formula	space group	system	method	remark	result
a-InGaZnO (In:Ga:Zn = 5:1:6)	-	In atom (bonded to 4 O; to 5 O without the defect; 3.52 Å from the defect) at two interstitial H from a split H2 (charge 0; as one H on metal and a hydroxyl; the metals nearest to either H are Zn at 1.7 Å, Zn at 1.8 Å, In at 2.7 Å, Zn at 2.7 Å and Zn at 2.7 Å)	r²SCAN	such values missed their lab check, which had only other elements; a learned potential made the glass	quadrupole coupling C_Q of ¹¹⁵In -102 MHz; field-gradient asymmetry η 0.60
tantalum at the Σ13 (320)[001] symmetric tilt boundary of face-centered cubic Cu	-	substitutional at the most open Cu site, one solute per 0.69 nm²	r²SCAN	this method missed its lab check	segregation energy from a substitutional site in bulk Cu (negative if bound) -0.80 eV
V	Im-3m	B trapped at a vacancy, vacancies in equilibrium, under 1 bar each of B2H6 and H2, if no compound forms	r²SCAN	not checked against measurements; run without spin, though r2SCAN would give the crystal moments; beyond the dilute limit, so only a formal value	log10 of the solubility in B atoms per host atom (100 °C) 3.0; log10 of the solubility in B atoms per host atom (400 °C) 4.3; log10 of the solubility in B atoms per host atom (800 °C) 5.1
a-InGaZnO (In:Ga:Zn = 2:3:1)	-	17 non-hydroxyl O atoms (those within 4 Å of the defect) at an O vacancy holding two H (charge +2; as one H on metal and a hydroxyl; the missing O was bonded to 2 In and 1 Ga; nearest metals Ga at 1.8 Å, In at 2.1 Å, In at 2.5 Å, Ga at 2.9 Å and Zn at 3.1 Å)	r²SCAN	not checked against measurements; a learned potential made the glass; without the cell's charged background, about 0.2 eV higher per unit of positive charge	mean initial-state O 1s binding-energy shift (relative to the same atoms without the defect) 0.24 eV
Mg3CdTe4	P-43m	Ag on Cd's site, an ordered alloy	r2SCAN+rVV10	-	Bader charge of the Ag atom (defect charge -1) 0.14 e
single layer of NbOI2-type TiOCl2	-	energy-minimized from a polar starting model	DFT-LDA	the same calculation in r2SCAN+rVV10 missed its lab check	polar displacement of the metals along the metal-oxygen chain axis 0.152 Å
aqueous reaction Si(OH)3-NHSi(NH2)3 + F⁻ (Si–N cleavage, SiN_x cluster model)	-	plus 3 explicit H2O, etchant conc. 1 M, proceeding associatively	r2SCAN-D4/SMD//B3LYP-D4	this method missed its lab check; ωB97M-V's Si-N barriers are far below those from measured etch rates	Gibbs energy barrier at 25 °C (largest rise from the reactants or any minimum reached first) 59.9 kJ/mol; log10 of the Eyring rate per bond in s⁻¹ (25 °C, 1 mol/L of etchant) 2.3
[Sb(H3SiO4)(OH)5]⁻(aq)	-	octahedral, singlet, ligand bound by 1 O, protonated at O ×3; ligand, in any protonation state: silicate	ωB97M-V/SMD//B3LYP-D4 with no outer waters	-	Wiberg bond order from Sb to the ligand's O 0.51; lowest Wiberg bond order from Sb to hydroxide 0.54; highest Wiberg bond order from Sb to hydroxide 0.59
clean Y2O3(111) surface of the bixbyite phase	-	reaction Y(CH3COO)3* + 3 H* (on O) → Y vacancy holding 3 H + Y(CH3COO)3(g) at a top Y atom (originally bonded to 5 O), 1.94 nm² surface cell	RPBE//r2SCAN+rVV10	not checked against measurements; a state may be metastable	desorption energy of the etch product 3.16 eV
alpha-Al2O3	R-3c	Cl on O's site next to Ge on Al's site, charge -1, spin 1/2, about C1 symmetry, nucleus: Al with 5 O at 1.80 to 1.99 Å and 1 Cl at 2.12 Å, 4.4 Å from the atom with the most spin	HSE	-	quadrupole coupling eQVzz/h of ²⁷Al -4.85 MHz; field-gradient asymmetry η 0.56; net spin on the atom (in its Voronoi cell) 0.007 electrons; net s spin on the atom (in its PAW sphere) 0.002 electrons; net p spin on the atom (in its PAW sphere) 0.002 electrons; net d spin on the atom (in its PAW sphere) 0.001 electrons
defective α-AlF3(01-12) surface with one AlF3 added as an ad-unit	-	reaction Al(tfac)* + F* + Htfac(g) → Al(tfac)2* + HF(g) (tfac = trifluoroacetylacetonate) at the added Al atom (originally bonded to 5 F), 1.92 nm² surface cell	ωB97M-V//r2SCAN+rVV10	not checked against measurements; a state may be metastable	reaction energy of the ligand's uptake -1.10 eV
monoclinic ZrO2	P21/c	La on Zr's site next to Y on Zr's site, charge -1, spin 1/2, about C1 symmetry, nucleus: La with 7 O at 2.26 to 2.45 Å, part of the defect, 2.31 Å from the atom with the most spin	r2SCAN on HSE06 geometries	this charge is never the stable one; the isotropic part lacks core polarization	isotropic ¹³⁹La hyperfine coupling a 176 MHz; axial ¹³⁹La hyperfine coupling b (A∥ = a + 2b) 53.7 MHz